DFT results

[scalar-relativistic r²SCAN] isolated neutral B–Cd atom pair, lowest of the calculated electronic states: relative energy E_rel of the second-lowest vs. the lowest electronic configuration found at 0.7 Å = 0.17 eV, relative energy E_rel of the second-lowest vs. the lowest electronic configuration found at 0.8 Å = 0.02 eV, relative energy E_rel of the second-lowest vs. the lowest electronic configuration found at 0.9 Å = 0.14 eV, relative energy E_rel of the second-lowest vs. the lowest electronic configuration found at 1 Å = 0.28 eV, relative energy E_rel of the second-lowest vs. the lowest electronic configuration found at 1.1 Å = 0.38 eV, relative energy E_rel of the second-lowest vs. the lowest electronic configuration found at 1.2 Å = 0.42 eV
[RPBE at r²SCAN's lattice] magnesium monoxide (Fm-3m, cubic), complex of a N dopant on an O site and a Na dopant on a Mg site, charge +3, C1 symmetry, local vibrational mode: the 3rd highest of 3, mainly a stretch of Mg-N (remark: its lab check passed, but had no case like this; may lie within the host's longitudinal optical band): vibrational frequency in the harmonic approximation = 725 cm⁻¹
[r2SCAN] elemental ruthenium (P63/mmc, hexagonal), (0001)[1-100] shear loading, all other σij = 0: relative volume change at 1.4% shear strain = 0.0 %, relative volume change at 3.5% shear strain = 0.1 %, relative volume change at 7% shear strain = 0.3 %, relative volume change at 10.5% shear strain = 0.6 %, relative volume change at 12.2% shear strain = 0.8 %, relative volume change at 14% shear strain = 1.0 %
[r2SCAN] manganese atom in place of aluminum at the Σ5 [001](310) symmetric tilt grain boundary in L12 Al3Sc, lowest-energy site, one solute atom per 1.06 nm²: closest Mn-Al separation at the solute atom = 2.54 Å, closest Mn-Sc separation at the solute atom = 3.12 Å, Bader charge on the Mn solute atom = -0.93 e, Hirshfeld-projected local moment on the Mn impurity atom = 3.10 μB, site volume of the Mn solute from Voronoi tessellation = 15.8 Å^3
[r²SCAN on PBEsol geometries] amorphous ScSi, melt-quenched (remark: a learned potential made the glass): density of states at the Fermi energy N(EF) = 0.58 states/(eV atom), energy above the Cmcm crystal = 0.280 eV/atom
[rev-vdW-DF2//r²SCAN+rVV10] WCl5 adsorbed on silanol-terminated α-quartz SiO2(0001), 9.7 geminal Si–OH nm⁻², adsorbed without dissociation, 0.70/nm² (remark: the same calculation in r2SCAN+rVV10 missed its lab check): adsorption energy (negative if bound) = -0.77 eV
[RPBE//r²SCAN+rVV10] hydroxylated monoclinic HfO2(-111), with 2.3 terminal OH and 2.3 bridging OH per nm², reaction O-H* + ZrCl4 → O-ZrCl3* + HCl (first ligand exchange), 1.31 nm² cell (remark: r2SCAN+rVV10 missed its lab check on barriers; a lower path may exist): apparent barrier referenced to separated reactants = 0.32 eV, ΔE‡_rev (referenced to an intermediate) = 0.75 eV
[r2SCAN] V_O in a-In-Ga-Zn-O (In:Ga:Zn = 5:1:3), sample size 22 (sites that can act as electron traps), Fermi level at EC (remark: a learned potential made the glass; not checked against measurements): fraction of sites with stable charge state +2 = 100 %
[DD-RSH-CAM] beta-trisilicon tetranitride (P63/m, hexagonal), Sc dopant on a Si site (remark: less sure for a partly filled d or f shell; a lower state may be missing; this method missed its lab check): (0/−1) thermodynamic transition level above the valence band edge = 1.30 eV, (0/−1) thermodynamic transition level below the conduction band edge = 5.58 eV
[HSE06 ΔSCF on r²SCAN+rVV10 geometries] Si0.5Ge0.5(100)-(2×1), with one H on each dimer atom, C atom (in C2H5O2; bonded to H, 2 O and C) of reacted acetic acid (turned into C2H5O2 (with H from the slab, on Si)), coverage 0.82 per nm² (remark: not checked against measurements; one random arrangement of the alloy; other products may be lower): C 1s XPS chemical shift referenced to the C atom bonded to C and 2 O in the free AcOH molecule = -2.83 eV
[scalar-relativistic LDA] isolated neutral Al–Se atom pair, lowest-lying state found, measured from the free-atom dissociation limit (remark: not checked against measurements): energy relative to the separated atoms at R = 0.5 Å = 893.4 eV, energy relative to the separated atoms at R = 0.7 Å = 296.5 eV, energy relative to the separated atoms at R = 0.8 Å = 177.6 eV, energy relative to the separated atoms at R = 0.9 Å = 111.6 eV, energy relative to the separated atoms at R = 1 Å = 72.82 eV, energy relative to the separated atoms at R = 1.1 Å = 48.26 eV
[PBEsol on r²SCAN geometries] Ge atom dissolved interstitially in amorphous Si3N4, charge +2, Fermi level at the gap centre, ⟨lowest-energy site⟩ averaged over the simulation cells (remark: not checked against measurements; a learned potential made the glass; the guest binds to a flaw of the glass in some cells): solution energy relative to bulk Ge = 2.44 eV, solution energy relative to a free germanium atom = -1.71 eV
[rev-vdW-DF2] Al(CH3CH(CH2)CH3) adsorbed on Al/Rh-terminated RhAl(110): net Bader charge of the adsorbate = 1.05 e, ΔΦ upon adsorption (1 adsorbate per 1.01 nm²) = -0.45 eV, top harmonic vibrational frequency of the adsorbed species = 3001 cm⁻¹
[PBEsol ΔSCF on r²SCAN geometries] amorphous Al2O3 film with Mo(110) top and bottom electrodes and 6.2 × 10¹⁴ cm⁻² of extra oxygen, O atom (bonded to 3 Al at 1.72 to 1.82 Å; 2.4 Å from the defect's centre; 3.5 Å into the amorphous Al2O3 from the electrode's outer plane) at an O vacancy (3.9 Å into the amorphous Al2O3 from the electrode's outer plane) in a stack (remark: atoms' shifts narrowly missed their lab check; one small model of the interface; the stack has a lower, rebuilt form; includes a wider rearrangement of the stack): O 1s core-level shift (CLS) referenced to the same atom in the defect-free cell = 0.87 eV, O 1s ΔBE, initial-state part (with defect minus without, same atom) = 0.88 eV, O 1s chemical shift due to final-state effects, relative to the same atom in the defect-free system = -0.01 eV
[PBEsol] orthorhombic nickel monosilicide (Pnma, orthorhombic), Mo dopant on a Ni site (remark: not checked against measurements): minimum principal component of the elastic dipole tensor (positive = expansive) = 6.0 eV, middle principal value of the elastic dipole tensor Pij (positive = expands the crystal) = 9.2 eV, highest principal component of the elastic dipole tensor, P_max (positive for expansion of the host) = 11.8 eV
[HSE06] α-quartz germanium(IV) oxide (P3121, trigonal), N dopant on an O site, charge 0, spin 1/2, about C1 symmetry, nucleus: O with 2 Ge at 1.74 to 1.75 Å, 2.98 Å from the atom with the most spin: ¹⁷O principal hyperfine coupling constant (smallest in magnitude) = 2.93 MHz, ¹⁷O principal hyperfine coupling constant (middle by magnitude) = 3.01 MHz, ¹⁷O HFC principal value Aii (greatest in magnitude) = -6.90 MHz, core spin-polarisation contribution to A_iso(¹⁷O) = 2.56 MHz